Simulation summary

ScRh3Sn2 (P-3m1) by DFT-r2SCAN -> mean atoms-in-molecules (AIM) basin volume for Sc 10.2 Å3, mean atoms-in-molecules (AIM) basin volume for Rh 18.8 Å3, mean atoms-in-molecules (AIM) basin volume for Sn 16.9 Å3
orthorhombic LaCu6Al6 (Immm, #71) by DFT-r2SCAN -> mean atoms-in-molecules (AIM) basin volume for La 20.6 Å3, mean atoms-in-molecules (AIM) basin volume for Cu 16.2 Å3, mean atoms-in-molecules (AIM) basin volume for Al 12.5 Å3
triclinic C24H30N8O6S2 (P-1, #2) by r²SCAN+rVV10 -> mean atoms-in-molecules (AIM) basin volume for C 10.8 Å3, mean atoms-in-molecules (AIM) basin volume for H 4.9 Å3, mean atoms-in-molecules (AIM) basin volume for O 17.5 Å3, mean atoms-in-molecules (AIM) basin volume for N 16.4 Å3, mean atoms-in-molecules (AIM) basin volume for S 5.1 Å3
PdInTiTe3 (P21/m) by r²SCAN+rVV10 -> mean atoms-in-molecules (AIM) basin volume for Pd 19.4 Å3, mean atoms-in-molecules (AIM) basin volume for In 25.8 Å3, mean atoms-in-molecules (AIM) basin volume for Ti 10.9 Å3, mean atoms-in-molecules (AIM) basin volume for Te 32.6 Å3
C10H20MnO12 (P-1) by r²SCAN+U+rVV10 -> mean atoms-in-molecules (AIM) basin volume for Mn 10.3 Å3, mean atoms-in-molecules (AIM) basin volume for H 3.4 Å3, mean atoms-in-molecules (AIM) basin volume for C 8.4 Å3, mean atoms-in-molecules (AIM) basin volume for O 16.6 Å3
tetragonal BaSr9Ca2 (P4/mmm, #123) by DFT-r2SCAN -> mean atoms-in-molecules (AIM) basin volume for Ba 51.7 Å3, mean atoms-in-molecules (AIM) basin volume for Sr 50.8 Å3, mean atoms-in-molecules (AIM) basin volume for Ca 79.3 Å3
Sr3SeO6 (P21/c) by DFT-r2SCAN -> mean atoms-in-molecules (AIM) basin volume for Sr 16.3 Å3, mean atoms-in-molecules (AIM) basin volume for Se 6.3 Å3, mean atoms-in-molecules (AIM) basin volume for O 13.8 Å3
monoclinic RbCuCoBr5 (C2/c, #15) by r²SCAN+U+rVV10 -> mean atoms-in-molecules (AIM) basin volume for Rb 27.9 Å3, mean atoms-in-molecules (AIM) basin volume for Cu 12.5 Å3, mean atoms-in-molecules (AIM) basin volume for Co 13.9 Å3, mean atoms-in-molecules (AIM) basin volume for Br 36.5 Å3